Simulation summary

[r2SCAN+rVV10 with HSE06 band edges] LaScO3(001)/Cu2O(110) interface: valence band step from the substrate to the film = -2.33 eV, conduction band step from the substrate to the film = 1.55 eV
[r2SCAN+rVV10] Pt(111) coating on fluorite-structured BaF2(111) (remark: this method failed a lab check: a work of adhesion's change between two substrates): W_sep = 0.590 J m⁻², work of adhesion (limited to the metal's work of cohesion) = 0.594 J m⁻², Young–Dupré contact angle = 136 degrees
[r2SCAN+rVV10] zirconium monotelluride (space group P-6m2, hexagonal): work of adhesion to sapphire(0001) (r2SCAN+rVV10) = 2.13 J m⁻², wetting ratio on sapphire(0001) (r2SCAN+rVV10) = 0.71
[r2SCAN+rVV10 with HSE06 band edges] TiN(100)/Sr2In2O5(100) interface (remark: this method failed a lab check: a barrier's change between two metals on one substrate): φ_Bn = 1.82 eV, φ_Bp = 0.473 eV
[r2SCAN+rVV10] TaSe2/monolayer WSe2 contact: unrelaxed work of separation W_sep = 0.306 J m⁻², interface distance d = 3.44 angstrom, contact work function = 5.62 eV, change in vacuum level upon adsorption of the 2D material = -0.316 eV
[HSE06 + spin-orbit coupling] SiGe (Ge content 28.125%)/Si on Si0.5Ge0.5(001): conduction band step from the first layer to the second layer = -0.227 eV, valence band step from the second layer to the first layer = 0.137 eV, calculated band gap E_g of the first layer = 0.883 eV, calculated band gap E_g of the second layer = 0.793 eV
[r2SCAN+rVV10 with HSE06 band edges] monolayer In2Se3-tet stacked on monolayer HgI2 (remark: this method failed a lab check: barrier for holes): valence band step from the top layer to the bottom layer = -0.952 eV
[r2SCAN] Ti2AlN (space group P6_3/mmc, hexagonal): work of adhesion at the interface with Ni(111) calculated with the r2SCAN functional = 4.88 J m⁻²
[r2SCAN+rVV10] Ni5Ge3(100)/cubic GaN(100) interface: shortest interatomic distance across the interface = 1.90 angstrom, dipole-induced potential shift at the interface = -2.40 eV
[r2SCAN+rVV10 with HSE06 band edges] Bi2S3(100)/cubic ZnS(110) interface: valence band step from the substrate to the film = 0.0350 eV, conduction band step from the substrate to the film = -1.74 eV
[r2SCAN+rVV10] WSi2(110)/LaZn(111) interface: W_sep = 2.82 J m⁻², shortest interatomic distance across the interface = 2.43 angstrom, contact potential difference = 1.08 eV
[r2SCAN+rVV10] In2SbP (space group I-42d, tetragonal), (110) face: specific surface energy = 0.7 J m⁻²
[r2SCAN+rVV10 with HSE06 band edges] Pm-3m CsHgF3(110) on P42/mnm SnO2(100): valence band step from the substrate to the film = 0.786 eV, conduction band step from the substrate to the film = 0.264 eV
[r2SCAN+rVV10] YNi2(111)/hexagonal Co(0001) interface: W_sep = 3.47 J m⁻², shortest interatomic distance across the interface = 2.50 angstrom, contact potential difference = -1.34 eV
[r2SCAN+rVV10] Pnma NiGe(001) on P63/mmc SrCuAs(10-10): shortest interatomic distance across the interface = 2.38 angstrom, dipole-induced potential shift at the interface = 0.954 eV
[r2SCAN+rVV10] In(101)/NbIr3(100) interface, coincidence cell 3: W_sep = 3.81 J m⁻², shortest interatomic distance across the interface = 2.71 angstrom, contact potential difference = -0.974 eV